DFT results

Crystal  Space group  Method  Result
Cu2O(SO4)  I41/amd  r2SCAN+U  calculated E$_{gap}$ 1.78 eV
SrTi3Au5  P21/m  r²SCAN  mean atomic volume 19.7 Å^3/atom
HgGeTe$_{2}$  R-3m  r2SCAN+rVV10  G 18 GPa; elastic modulus 49 GPa
Co3TiS5  C2/m  r2SCAN+rVV10  formation energy -0.83 eV/atom
BaIrO$_{4}$  P1  r²SCAN  magnetic moment per atom 0.00 μ_B/atom
BaClF$_{5}$  P2$_{1}$/m  r²SCAN  bulk modulus B$_{0}$ 32 GPa
NaLiPdSe2  Cmc21  r2SCAN+rVV10  formation energy -0.94 eV/atom
Zn$_{2}$TiMoN$_{4}$  P3m1  r²SCAN  mean atomic volume 10.6 Å^3/atom
La$_{3}$Cu$_{2}$O$_{7}$  Cmcm  r2SCAN linear response  magnon bandwidth from linear-response theory 503 meV; Curie-Weiss temperature from linear response -197 K; spin-wave velocity v$_{sw}$ from linear-response theory 146.7 km/s; mean-field T_N from linear-response exchange constants 742 K
MgZnS2  Pna21  a fit to the RPA's screening (on r2SCAN's bands)  inverse screening length μ 1.23 Å⁻¹
LiAlMo4O8  F-43m  HSE06  calculated E$_{gap}$ 2.47 eV
MnTaN$_{2}$  Cm  r²SCAN  mean atomic volume 10.3 Å^3/atom